DFT results

* α-cristobalite SiO2(101) with 2.4 OSiMe3 and 2.4 OH per nm², band of the rock of CH3 bonded to Si (mixed with the antisymmetric Si-C stretch of CH3 bonded to Si; motion of the slab's own bonds; the 2nd highest in wavenumber of 3 such; 5 modes per cell) at the reacting site after the step O-H* + HfCl4 → O-HfCl3* + HCl, 1.6 nm² cell: PBEsol (remark: such values missed their lab check in r2SCAN+rVV10; one of several forms of this termination; the product may have lower forms; less sure, as it couples to atoms that were held) harmonic wavenumber (intensity-weighted mean) 769 cm-1